{"compound": "VCu3", "space_group": "Pm-3m", "method": "r²SCAN", "density [g/cm³]": 7.962, "mean distance to the nearest neighbour [Å]": 2.612, "lattice constant a [Å]": 3.693, "mean distance from the Cu site to its 12 nearest neighbours [Å]": 2.612}
{"compound": "Ag3Au5Ti4", "space_group": "I4mm, #107", "system": "I4mm-ordered, unlike-pair fraction 30%", "method": "vdW-DF3-opt2", "density of states within about 0.4 eV of the Fermi level [states/eV per atom]": 0.454}
{"compound": "Al3Ca2MgNi4", "space_group": "P-4m2, #115", "system": "+1.6% strain along the [001] axis, no transverse cell relaxation", "method": "WC", "calculated band gap [eV]": 0.00}
{"compound": "CoMoNb", "space_group": "P1, #1", "method": "GGA-PBEsol", "calculated band gap [eV]": 0.00}
{"compound": "LaMnGe", "space_group": "P4/nmm", "method": "GGA-PBEsol", "volume [Å³ per atom]": 20.4}
{"compound": "Ti4Ru2NiAl9", "space_group": "P4mm", "method": "rMS-RPBEl", "remark": "doubtful: it includes the strain energy of another functional's geometry", "formation energy [eV per atom]": -0.43}
{"compound": "Ca3W2O7", "space_group": "I4/mmm", "method": "r²SCAN", "density [g/cm³]": 6.545, "mean distance to the nearest neighbour [Å]": 2.077, "lattice constant a [Å]": 3.933, "lattice constant c [Å]": 19.68, "mean distance from the W site to its 6 nearest neighbours [Å]": 1.972}
{"compound": "C4Te6", "space_group": "P2_1/c, #14", "system": "at 2 GPa", "method": "r²SCAN0", "remark": "doubtful", "calculated smallest direct gap [eV]": 1.510}
{"compound": "C5H8Cl8Ta2O5", "space_group": "P2_1/c, #14", "method": "rVV10", "calculated smallest direct gap [eV]": 2.785}
{"compound": "BiCrTe2", "space_group": "R-3m, #166", "method": "GGA-PBEsol", "elastic constant C33 [GPa]": 157.0, "elastic constant C44 [GPa]": 3.06, "highest zone-centre vibration of the computed cell [cm⁻¹]": 250.6, "largest spin moment on one atom [μB]": 2.835, "Poisson's ratio (Hill average)": 0.403}
{"compound": "BaRuN3", "space_group": "Pmc21", "method": "TPSS", "density of states within about 0.2 eV of the Fermi level [states/eV per atom]": 0.243}
{"compound": "KClF6", "space_group": "R-3m", "system": "+1.6% biaxial strain in the (11-20) plane", "method": "WC", "calculated smallest direct gap [eV]": 3.494}